Simulation summary

We ran r2SCAN+rVV10 on Ca3CdBr6Cl2 [C2/m] and found that its energy spacing of the two uppermost valence bands is 0.00 eV.
We ran r²SCAN on Y2NbPd9 [P4/mmm] (remark: metallic, and in good metals electrons carry most of the heat) and found that its ratio of bulk modulus to shear modulus is 2.10, its longitudinal speed of sound is 5.00 km s⁻¹, its transverse acoustic velocity is 2.70 km s⁻¹, its Debye velocity is 3.01 km s⁻¹, its Debye temperature θD is 352 K and its minimal lattice thermal conductivity (k_min) is 0.89 W/m·K.